When lutetium replacing hafnium adjacent to tin replacing hafnium (LuHf–SnHf) in monoclinic hafnium oxide (charge +1, spin 1, about C1 symmetry) is calculated with r²SCAN on HSE06 geometries, the integrated spin density summed over all Hf sites is -0.07 electrons, the integrated spin density summed over all Lu sites is 0.02 electrons, the integrated spin density summed over all O sites is 2.05 electrons and the integrated spin density summed over all Sn sites is -0.01 electrons.